Calculated properties

Compound; Symmetry; System; Theory; Result
Ge2NiPd3Si2; Pm; uniaxial strain ∥ [100]: -1.5%; GGA-PBE; "maximum distance from Ni to its first-shell neighbors 2.473 Å; average transverse strain 0.531 %"
FeMnNi5Pt; Immm; uniaxial strain ∥ [001]: -1%; GGA-PBEsol; "maximum distance from Ni to its first-shell neighbors 2.542 Å; average transverse strain 0.367 %"
As4Li4NiPd; C2/m; biaxial ε∥ = +1%, (001) plane; GGA-PBEsol; "maximum distance from Ni to its first-shell neighbors 2.770 Å; strain along the (001) plane normal -0.406 %"
C2Co3Ni; Pm; biaxial ε∥ = +2.4%, (001) plane; GGA-PBEsol; "maximum distance from Ni to its first-shell neighbors 1.952 Å; strain along the (001) plane normal -2.901 %"
Al8CoNi7; Pmmm; biaxial ε∥ = +1%, (001) plane; GGA-PBE; "maximum distance from Ni to its first-shell neighbors 2.516 Å; strain along the (001) plane normal -1.172 %"
GeNiPtSi; Pmn2_1; biaxial ε∥ = +2.4%, (100) plane; GGA-PBE; "maximum distance from Ni to its first-shell neighbors 3.030 Å; strain along the (100) plane normal -2.952 %"
Ag2Cu3NiSn2; Amm2; biaxial ε∥ = -2%, (001) plane; GGA-PBEsol; "maximum distance from Ni to its first-shell neighbors 3.055 Å; strain along the (001) plane normal 2.776 %"
Co2NiPd; P2_1/m; biaxial ε∥ = +2%, (100) plane; GGA-PBEsol; "maximum distance from Ni to its first-shell neighbors 2.721 Å; strain along the (100) plane normal -1.386 %"
Co3MgNi3Sn6; Cmm2; biaxial ε∥ = +1.6%, (001) plane; GGA-PBEsol; "maximum distance from Ni to its first-shell neighbors 2.771 Å; strain along the (001) plane normal -0.843 %"
CuNi2Ru2; C2/m; biaxial ε∥ = -1.6%, (100) plane; GGA-PBEsol; "maximum distance from Ni to its first-shell neighbors 2.610 Å; strain along the (100) plane normal 1.648 %"
Ni3Sn4; C2/m; at 6 GPa; GGA-PBE; "maximum distance from Ni to its first-shell neighbors 2.725 Å; ΔV/V0 -5.229 %"
CoCu6Ni2Pt3; Pmm2; biaxial ε∥ = -1.2%, (100) plane; GGA-PBEsol; "maximum distance from Ni to its first-shell neighbors 2.668 Å; strain along the (100) plane normal 1.260 %"